crystal & system & functional & remark & electron affinity χ [eV] \\
\hline
GaTe (gallium(II) telluride) & freestanding sheet, uniaxial ΔL/L0 = +3% along the in-plane direction orthogonal to a shortest lattice vector & WC & - & 4.1 \\
MoSe₂ (molybdenum diselenide) & freestanding sheet, biaxial in-plane strain ε = +1.5% & DFT (PBEsol) & - & 4.0 \\
Bi₂Te₃ (bismuth(III) telluride) & freestanding sheet, biaxial in-plane strain ε = +1% & DFT (r2SCAN) & - & 4.4 \\
MoW₃O₈ & freestanding sheet & LAK & - & 5.4 \\
SnSe₂ (tin(IV) selenide) & freestanding sheet, biaxial in-plane strain ε = +3% & SCAN & - & 5.4 \\
InSe (indium monoselenide) & freestanding sheet, uniaxial ΔL/L0 = -1.6% along the in-plane direction orthogonal to a shortest lattice vector & DFT (PBE) & - & 4.5 \\
SnS2 & sheet & hybrid DFT (HSE06) & - & 5.1 \\
Ge₄SeS₇ & freestanding sheet & DFT (PBE) & doubtful & 5.6 \\
CaCl₂ (calcium chloride) & freestanding sheet, biaxial in-plane strain ε = +1.2% & DFT (r2SCAN) & - & 2.1 \\
WO₂ (tungsten dioxide) & freestanding sheet & DFT (PBEsol) & - & 5.0 \\
HgCl₂ (mercury dichloride) & freestanding sheet & DFT (PBE) & - & 5.3 \\
InSbTe₃ & freestanding sheet, cell parameters taken from BiSbTe₃ & hybrid DFT (HSE06) & doubtful & 4.4 \\
GeS (germanium monosulfide) & freestanding sheet, biaxial in-plane strain ε = +2% & LAK & doubtful: it relaxed to a cell whose proportions differ from the given one's by over 8% & 3.1 \\
CdZnF₄ & freestanding sheet & DFT (PBEsol) & - & 4.8 \\
Ge₂SeTe & freestanding sheet, biaxial in-plane strain ε = +1.5% & r2SCAN+rVV10 & - & 3.7 \\
Mo₃WS₈ & freestanding sheet, biaxial in-plane strain ε = +0.8% & DFT (PBEsol) & - & 4.3 \\
SnGeSe₄ & freestanding sheet & DFT (PBEsol) & - & 5.5 \\
SnMgO2 & sheet & DFT (PBE) & doubtful & 1.3 \\
InGaSe₂ & freestanding sheet, uniaxial ε = +3.2% along the shortest lattice translation & HSE03 & doubtful & 4.4 \\
Hf2TiSnS8 & sheet, +1% uniaxial strain in its plane, at right angles to a shortest lattice vector & DFT (PBE) & - & 5.7 \\
PbFI & sheet, -0.75% biaxial strain in its plane & DFT (PBE) & - & 4.2 \\
SnSeS & freestanding sheet & DFT (PBEsol) & - & 5.4 \\
HfZrS₂Se₂ & freestanding sheet, biaxial in-plane strain ε = -1.5% & DFT (PBEsol) & - & 5.3 \\
Hf₂S₃Se & freestanding sheet & HSE06@PBE & - & 4.7 \\